Calculated properties

Within PBE, Co₃ZnSi₅ (No. 156) is found to have a mean atomic volume of 13 A^3/atom.